Computed values

am-Ta2O5 with a surface OH concentration of 4.7 per nm², Al atom (in AlCl2; bonded to 2 Cl, and to 3 O of the surface) of the adsorbed product of the step O-H* + AlCl3 → O-AlCl2* + HCl, 0.79 nm⁻² coverage by r2SCAN on r2SCAN+rVV10 geometries (remark: one small patch, and a learned potential made the glass; the surface is metastable, as it has a lower form; the product may have lower forms) -> ground-state Bader charge of Al 2.47 e, Bader atomic charge q(Al) in the core-hole final state, hole charge counted 2.79 e, core-hole-induced increase in the adsorbate's Bader electron count (overestimates CT) 0.31
amorphous As2Se3 network, reaction As-Se + H2 → As-H + H-Se of one molecule with one As-Se bond, at one 2.46 Å bond picked as typical, with the attacked As bonded to 3 Se, and the leaving Se to 1 Se and 1 As at an angle of 108° to the bond by transition-state theory on r2SCAN+rVV10 (remark: not checked against measurements; a learned potential made the glass; other bonds change too; no tunnelling or back reaction) -> common logarithm of the preexponential factor A in s⁻¹ (T = 900 °C, zero-point contribution included) 12.5
gaseous InHF2, name: difluorohydridoindium by G0W0@ωB97X-D3(BJ)//ωB97X-D3(BJ) -> electron binding energy of occupied level 1, numbered downward from the highest with degenerate levels taken together 12.9 eV
magnesium on the Al sublattice at the Σ3 (111)[1-10] symmetric tilt grain boundary in NiAl with the CsCl structure, boundary loaded with 1.76 solute atoms per nm² by RPBE (remark: not checked against measurements) -> energy of segregation from the same kind of site in bulk NiAl to the most stable site (negative if bound) -0.31 eV
H-terminated Si(110) (apart from the reaction site), band of the Si-Si stretch of SiH3 bonded to Si (mixed with the motion of the slab's own bonds; one mode per cell) at the reacting site after the step Si2H6(g) → SiH3* + SiH3* (at two bonded surface atoms (bare Si and bare Ge)), 1.3 nm² per periodic cell by GGA-PBEsol (remark: the product may have lower forms) -> mean internuclear distance r of the bonds taking part in the stretch 2.357 Å
wurtzite CdS, K interstitial (K_i), Δμ_i = 0 for all elements, relative to the elemental phases by HSE06 hybrid DFT (remark: a lower state may be missing; not checked against measurements) -> formation energy (E_F = E_g/2) -0.35 eV, favored charge state for the Fermi level at the gap center 1 e, energy of formation for net charge +1 with the electron chemical potential at the VBM -1.47 eV
acac adsorbed on Al-terminated Ni2Al3(10-11), acac: acetylacetonate by optB88-vdW//rev-vdW-DF2 (remark: the same calculation in rev-vdW-DF2 missed its lab check) -> formation energy (gas-phase references: CH4, H2O, H2) 1.80 eV
Si0.5Ge0.5(100)-(2×1), with one Cl on each dimer atom, C atom (in C5H5; bonded to H and 2 C; one of 3 alike) of reacted MgCp2 (turned into C10H10ClMg (with Cl from the slab, on Cl and Si)), coverage 0.82 per nm² by r2SCAN ΔSCF on r2SCAN+rVV10 geometries (remark: not checked against measurements; one random arrangement of the alloy; other products may be lower) -> initial-state contribution to the C 1s core-level shift relative to C bonded to H, 2 C and Mg in gaseous MgCp2 1.67 eV
HfO2(-111) (monoclinic, hydroxylated, 2.3 terminal OH nm⁻² + 2.3 bridging OH nm⁻²), surface O atom (bonded to Hf, and to C of the adsorbate; 0.6 Å above the adsorbate-free surface's top heavy atom) beside intact adsorbed Cr(CO)6, 0.76 nm⁻² coverage by r2SCAN on r2SCAN+rVV10 geometries (remark: a bond of the surface opens) -> ground-state Bader charge of O -1.24 e
adsorbed Ru(CO)5 on Ru(0001) with preadsorbed CO at 3.8 per nm², slab cell with a surface area of 1.59 nm² by rev-vdW-DF2 (remark: this method missed its lab check on clean surfaces; a ligand is bound by another atom than usual; it may split as it lands; an adsorbed state may be short-lived) -> adsorption energy difference from the bare surface (positive if weaker) 0.30 eV
fluorine-passivated wurtzite ZnO(10-10) with 11.9 fluorine atoms per nm², ligand transfer F* + Al(C2H5)3 → C2H5* + AlF(C2H5)2, which hands C2H5 to a top Zn atom (originally bonded to 4 F and 1 O), 1.34 nm² slab cell by RPBE//r2SCAN+rVV10 (remark: not checked against measurements; the surface is metastable, as it has a lower form) -> relative energy of the most stable bound configuration found, referenced to the separated reactants -0.57 eV, ΔE (most strongly bound state found → separated products) 0.12 eV
bond scission in adsorbed C2H4 to give 2 CH2* on the Hf/N-terminated surface of HfN(100) by harmonic transition-state theory on r2SCAN+rVV10//rev-vdW-DF2 (remark: the same calculation in rev-vdW-DF2 missed its lab check on barriers) -> log10 of the forward rate coefficient in s⁻¹ at 200 °C -3.8, log10 of the forward rate coefficient in s⁻¹ at 300 °C -0.8, log10 of the forward rate coefficient in s⁻¹ at 400 °C 1.3, base-10 logarithm of the per-site reverse rate constant in s⁻¹ at 300 °C and unit coverages 3.5, log10 of the reaction probability per gas-surface collision at 300 °C -4.3
InP, Si-on-P substitution (SiP), charge 0, spin 1/2, about Cs symmetry, nucleus: P with 4 In at 2.56 to 2.57 Å, 4.2 Å from the atom with the most spin, mean of 2 alike by r2SCAN on HSE06 geometries (remark: sensitive to the k-mesh) -> local spin population from Voronoi analysis 0.051 electrons
anatase TiO2 [I4_1/amd, tetragonal], N-on-O substitution neighboring an Al-on-Ti substitution (NO–AlTi), charge +1, C1 but nearly Cs symmetry, local vibrational mode: the only one, mainly a stretch of O-N by r2SCAN meta-GGA (remark: its lab check passed, but had no case like this) -> harmonic wavenumber 1152 cm⁻¹, localised-mode wavenumber in the harmonic approximation for ¹⁵N rather than ¹⁴N on the defect's N site 1132 cm⁻¹, harmonic LVM frequency with one ¹⁶O located 1.34 Å from the defect N replaced by ¹⁸O 1121 cm⁻¹
GaN(10-10) surface with one terminal Ga-F bond per top-layer Ga and one terminal N-H bond per top-layer N, etch step *Ga + *NH + HCl(g) + H2O(g) → *Ga-Cl + *NH-H + H2O(g) (HCl splitting its H-Cl bond over Ga and NH, with H2O as the proton's relay), A_cell = 0.99 nm² by r2SCAN+rVV10 (remark: the product has a lower form) -> d(Ga–Cl) of the new bond in the product 2.22 Å, d(N–H) of the new bond in the product 1.03 Å
amorphous InGaZnO4 surface model (OH coverage = 6.9 nm⁻²), band of the antisymmetric deformation of CH3 bonded to Al (4 modes per cell) at the reacting site after the step O-H* + AlMe3 → O-AlMe2* + CH4, 1.2 nm² per periodic cell by GGA-PBEsol (remark: such values missed their lab check in r2SCAN+rVV10; one small patch, and a learned potential made the glass; the product may have lower forms) -> intensity-weighted harmonic frequency ΣI_iω_i/ΣI_i 1390 cm⁻¹